formula; space group; system; measured; theory; remark; result
TlTeH; No. 2; +1.6% biaxial strain in the (100) plane; -; LDA; -; cell volume per atom 27.1 A^3/atom
BaCa; Pmmn; on the lattice of BaSr; -; r2SCAN; doubtful; "total EPC strength λ 0.248; electronic mean free path ℓ at 300 K 5.760 nm"
Ca2CuAuGa; No. 8; -; -; r2SCAN+D4+SOC; -; cell volume per atom 21.3 A^3/atom
ScZr2MgN; No. 123; +2.4% biaxial strain in the (001) plane, other dimensions held; -; r2SCAN; -; "electronic DOS in a window of about ±0.2 eV centered on the Fermi energy 0.481 states/eV per atom; E(ε) − E(0) 19.80 meV atom⁻¹; mean in-plane stress (negative in compression) 6.737 GPa"
YOs2P2; No. 139; -; -; optB88-vdW; -; cell volume per atom 16.2 A^3/atom
Au5Al; No. 123; -; -; LDA; -; formation energy -0.17 eV atom⁻¹
rocksalt SrO; No. 225; -1.6% uniaxial strain along [111]; unstrained SrO (Fm-3m): static permittivity 13.3 (273 K, at 2 MHz); r2SCAN; -; ε(0) 16.6
LiAgGa2Te4; No. 82; -; -; LDA; -; cell volume per atom 28.5 A^3/atom
PbO2; No. 141; -; -; LDA; -; electronic DOS in a window of about ±0.2 eV centered on the Fermi energy 0.387 states/eV per atom
AgNCO; No. 11; -; -; HSE06+D3; -; calculated electronic band gap 4.48 eV
ordered ZnSn0.5Si0.5Sb2; No. 82; -; -; HSE06; -; calculated electronic band gap 0.92 eV
Ge7C; No. 8; -; -; r2SCAN; -; formation energy 0.28 eV atom⁻¹